Computed values

Q: What does DFT (PBEsol) give for InGa4AlP6 (R3)?
A: The orientationally averaged effective hole mass (harmonic average) is 0.272 mₑ.

Q: What does rev-vdW-DF2 give for BaSn3O4 (Cm) (at 2 GPa)?
A: The orientationally averaged effective hole mass (harmonic average) is 1.131 mₑ.

Task: estimate the r2SCAN+D3(BJ)-ATM result for Ca4GeN4 (P21/c) (-1.5% biaxial strain in the (010) plane) (remark: doubtful).
Answer: orientationally averaged effective hole mass (harmonic average) 1.266 mₑ

Task: estimate the DFT (PBEsol) result for Zn2GaAl3O8 (Cm) ((100)-plane biaxial strain: +1.6%) (remark: doubtful).
Answer: orientationally averaged effective hole mass (harmonic average) 1.470 mₑ